crystal; symmetry; theory; result
Li1 Ru1 Sb1 Ti1; F-43m, No. 216; optPBE-vdW; "elastic constant C44 77.81 GPa; isotropic Poisson ratio (VRH) 0.308; longitudinal sound speed in the polycrystalline material 5.380 km/s; transverse sound velocity vt of the polycrystalline aggregate 2.835 km/s; Debye temperature (elastic) 377.8 K"
Cd1 Cl3 Fr1; Pm-3m, No. 221; SG4; "elastic constant C44 13.99 GPa; isotropic Poisson ratio (VRH) 0.294; longitudinal sound speed in the polycrystalline material 3.296 km/s; transverse sound velocity vt of the polycrystalline aggregate 1.782 km/s; Debye temperature (elastic) 193.0 K"
Cs1 Na1 Se1; P-6m2, No. 187; PET-OMAD-S (machine-learned potential); "elastic constant C44 6.89 GPa; isotropic Poisson ratio (VRH) 0.259; longitudinal sound speed in the polycrystalline material 2.912 km/s; transverse sound velocity vt of the polycrystalline aggregate 1.661 km/s; Debye temperature (elastic) 168.4 K"
Ca1 La1 Pd1 Zn1; F-43m, No. 216; HSE06; "elastic constant C44 21.60 GPa; isotropic Poisson ratio (VRH) 0.321; longitudinal sound speed in the polycrystalline material 3.667 km/s; transverse sound velocity vt of the polycrystalline aggregate 1.882 km/s; Debye temperature (elastic) 215.2 K"
ZrGaIn2; I4/mmm; PET-OMAD-S (machine-learned potential); "elastic constant C44 57.75 GPa; isotropic Poisson ratio (VRH) 0.233; longitudinal sound speed in the polycrystalline material 4.571 km/s; transverse sound velocity vt of the polycrystalline aggregate 2.698 km/s; Debye temperature (elastic) 327.1 K"
Pb4S6SeTe; R3m; PET-OMat-S (machine-learned potential); "elastic constant C44 2.96 GPa; isotropic Poisson ratio (VRH) 0.386; longitudinal sound speed in the polycrystalline material 1.785 km/s; transverse sound velocity vt of the polycrystalline aggregate 0.769 km/s; Debye temperature (elastic) 81.73 K"
Ti3Mo2Si2C7; R3m; SevenNet-0 (machine-learned potential); "elastic constant C44 16.94 GPa; isotropic Poisson ratio (VRH) 0.423; longitudinal sound speed in the polycrystalline material 7.067 km/s; transverse sound velocity vt of the polycrystalline aggregate 2.584 km/s; Debye temperature (elastic) 378.7 K"
ordered CdS0.6Se0.2Te0.2; R3m, No. 160; MACE-MPA-0 (machine-learned potential); "elastic constant C44 12.01 GPa; isotropic Poisson ratio (VRH) 0.358; longitudinal sound speed in the polycrystalline material 3.526 km/s; transverse sound velocity vt of the polycrystalline aggregate 1.659 km/s; Debye temperature (elastic) 180.9 K"
Cu1 Pd2 Pt1; P4/mmm, No. 123; SevenNet-0 (machine-learned potential); "elastic constant C44 83.90 GPa; isotropic Poisson ratio (VRH) 0.382; longitudinal sound speed in the polycrystalline material 4.471 km/s; transverse sound velocity vt of the polycrystalline aggregate 1.952 km/s; Debye temperature (elastic) 268.7 K"
Ba1 Cd1 Ga3; I4mm, No. 107; PET-OMAD-S (machine-learned potential); "elastic constant C44 23.61 GPa; isotropic Poisson ratio (VRH) 0.318; longitudinal sound speed in the polycrystalline material 3.268 km/s; transverse sound velocity vt of the polycrystalline aggregate 1.690 km/s; Debye temperature (elastic) 197.5 K"
Mg4PdAl; I422; PET-OMAD-S (machine-learned potential); "elastic constant C44 29.35 GPa; isotropic Poisson ratio (VRH) 0.339"
As1 Cs1 K2 O4; I-42m, No. 121; MACE-MPA-0 (machine-learned potential); "elastic constant C44 11.78 GPa; isotropic Poisson ratio (VRH) 0.358; longitudinal sound speed in the polycrystalline material 3.601 km/s; transverse sound velocity vt of the polycrystalline aggregate 1.693 km/s; Debye temperature (elastic) 204.5 K"